First-principles data

At the DD-RSH-CAM level, a Cl interstitial in cubic CdS (F4̄3m) shows a shortest Cl–S bond length, q = +1 of 2.07 Å and a shortest Cl–Cd bond length, q = -1 of 2.55 Å.

At the r²SCAN+rVV10 level, a Cl interstitial in 3R-MoS₂ (R3m) shows a shortest Cl–S bond length, q = +1 of 1.91 Å and a shortest Cl–S bond length, q = -1 of 2.49 Å.